Simulation summary

DFT (PBEsol) run on L12 PtPd3 (Pm-3m) finished: intrinsic resistivity at 300 K = 9.1 μΩ cm